Simulation summary

With GGA-PBEsol, we obtain for ordered Ga0.5Al0.5P0.75As0.25 (space group Fmm2) an average volume per atom of 20.9 Å^3/atom.